First-principles data

With LAK on r2SCAN geometries, we obtain for an O atom (bonded to 2 In, 1 Ga and 1 Zn at 1.94 to 2.32 Å) in low-density amorphous structure of InGaZnO4 at 4.75 grams per cubic centimetre (pristine, quenched model 3) (remark: such values missed their lab check; a learned potential made the glass) a ¹⁷O NMR quadrupolar coupling parameter C_Q of 1.91 MHz.